Computed values

With r2SCAN+SOC, we obtain for the marcasite-type Bi2Pt(010) surface (10.2 Å thick film) a work function of 4.3 eV.
With PET-OMat-S (machine-learned potential), we obtain for Al7RhRu6 (P4/mmm) a formation energy per atom of -0.7 eV atom⁻¹.
With r2SCAN, we obtain for Ti-site W (W_Ti) (next to 8 Ti and 4 Zn) in ZnAuTi4 (P4/mmm) (substituted fraction x = 1/16) an a of 3.056 Å, a c-axis length of 10.52 Å, a mean dopant-site bond length (CN = 12) of 2.861 Å and a change in cell volume per atom of -0.681 %.
With r2SCAN+rVV10, we obtain for a neutral Sr-site vacancy (V_Sr) in Zn4Y3Sr (P4/mmm) (relative to the pure elements, supercell of 32 atoms) a defect formation energy of 1.9 eV.
With mBEEF, we obtain for the RaFAt(101) surface (P4/nmm) (8.3 Å thick film) an ionization potential (IP) of 4.5 eV.
With HSE06, we obtain for a neutral Ti-site vacancy (V_Ti) (site 2 of 2) in IrTi2WO8 (Cmm2) (relative to the pure elements, supercell of 24 atoms) (remark: doubtful: it includes the strain energy of another functional's geometry) a defect formation energy of 8.9 eV.
With r2SCAN, we obtain for Ta-site W (W_Ta) (site 2 of 2) in Ta2ZrHfSe8 (Cm) (substituted fraction x = 1/4) (remark: doubtful: it includes the strain energy of another functional's geometry) a substitutional energy of 1.7 eV.
With HSE06, we obtain for the Ru3W(100) surface (I4/mmm) (9.5 Å thick film) a work function of 4.6 eV.